formula & symmetry & system & method & remark & migration barrier (in all three dimensions) [eV] \\
\hline
GaSb & - & In migration by the interstitial mechanism, zinc-blende, charge +1 & r2SCAN meta-GGA & - & 1.41 \\
zincblende zinc telluride & F4̄3m & Cl interstitial migration, 1+ charge state & r2SCAN meta-GGA & The final single points moved r2SCAN's barrier by -0.15 eV, so it depends on the k-points, or on which electronic state a run finds & 0.57 \\